Simulation summary

bare WC(0001), ending in W, recoil ejection of C from the surface, single trajectory, C bonded to 6 W atoms of the slab and 1.35 Å lower than the highest atom, given 12.58 eV of kinetic energy along the outward normal, 0.88 nm² supercell, T = 0 K / r2SCAN molecular dynamics / magnetization integrated over the atomic spheres of the C at 33.83 fs 0.67 μB / magnetization integrated over the atomic spheres of the C at 40.21 fs 0.86 μB / magnetization integrated over the atomic spheres of the C at 49.88 fs 0.97 μB / magnetization integrated over the atomic spheres of the C at 62.4 fs 1.00 μB / magnetization integrated over the atomic spheres of the C at 74.99 fs 1.01 μB